Calculated properties

harmonic transition-state theory on r²SCAN+rVV10//rev-vdW-DF2 gives the reaction ring-C6* → chain-C6* on Ni/Si-terminated NiSi(111) (chain-C6: a chain of bare carbon atoms, ring-C6: a ring of bare carbon atoms) (remark: the same calculation in rev-vdW-DF2 missed its lab check on barriers; the surface itself rearranges) a log10 of the forward rate constant in s⁻¹ (200 °C) of -8.1, a log10 of the forward rate constant in s⁻¹ (300 °C) of -4.2, a log10 of the forward rate constant in s⁻¹ (400 °C) of -1.4 and a log10 of the backward rate constant in s⁻¹ (300 °C) of 0.9.

harmonic transition-state theory on r²SCAN+rVV10//rev-vdW-DF2 predicts that SiBr$_{2}$N(CH$_{3}$)$_{2}$(ads) → SiBrN(CH$_{3}$)$_{2}$(ads) + Br(ads) on Si-terminated C54-phase TiSi$_{2}$(111) (remark: the same calculation in rev-vdW-DF2 missed its lab check on barriers) has a log10 of the forward rate constant in s⁻¹ (200 °C) of 6.8, a log10 of the forward rate constant in s⁻¹ (300 °C) of 7.8, a log10 of the forward rate constant in s⁻¹ (400 °C) of 8.6 and a log10 of the backward rate constant in s⁻¹ (300 °C, per site at unit coverages) of 8.9.